First-principles data

TM run on GaMo4GeC2 (P-6m2), -4.5% [0001] uniaxial strain, lateral dimensions fixed finished: DOS within ~0.2 eV of E_F = 0.512 states/eV per atom
r²SCAN run on CdBr2, sheet, +2% uniaxial strain in its plane, at right angles to a shortest lattice vector finished: ionization energy = 7.63 eV